First-principles data

(110) surface of silicon with every outermost atom terminated by a single hydrogen atom, etch step (*Si)(*SiH)Si(OH)2 + H2O(g) → (*Si)Si(OH)3 + *SiH2 (H2O breaking the Si-Si chain bond; once the site has reacted with 1 H2O), 1.25 nm² cell by r²SCAN+rVV10 → out-of-plane dipole change per cell at the transition state (relative to the surface before reaction, positive outwards) 0.06 e Å, Hirshfeld charge on the reacting O atom at the transition state -0.17 e, Hirshfeld charge on the reacting H atom at the transition state 0.05 e, dipole change Δμ per cell along the outward surface normal (adsorbed-product state minus starting surface) 0.13 e Å
Ge(110), with one H on each top Ge atom, etch step (*Ge)(*GeH)2Ge(CH3) + H2O(g) → (*Ge)(*GeH)Ge(CH3)(OH) + *GeH2 (H2O breaking the Ge-Ge chain bond), 1.36 nm² cell by r²SCAN+rVV10 → dipole change Δμ per cell along the outward surface normal (adsorbed-product state minus starting surface) -0.16 e Å
β-Si3N4(0001) with Cl and NH coverages of 6.0 and 6.0 nm⁻², etch step (*N)2(*NH)SiCl + H2O(g) → (*N)(*NH)SiCl(OH) + *NH (H2O breaking the Si-N back bond (to *N)), 1.50 nm² cell by r²SCAN+rVV10 → dipole change Δμ per cell along the outward surface normal (adsorbed-product state minus starting surface) 0.07 e Å
(101)-oriented alpha-cristobalite SiO2 with a silanol number of 4.9 OH/nm2 (all single silanols), reaction O-In(NMe2)2* + NH3 → O-In(NH2)(NMe2)* + HNMe2 (co-reactant's ligand exchange; following O-H* + In(NMe2)3 → O-In(NMe2)2* + HNMe2; the grafted In is bonded to one O and one OH of the surface), 1.63 nm² cell by r²SCAN+rVV10 (remark: the saddle covers only a later part of the step; the starting surface has a lower form) → surface-normal dipole of the simulation cell at the TS minus that of the surface before reaction (positive outwards) 0.22 e Å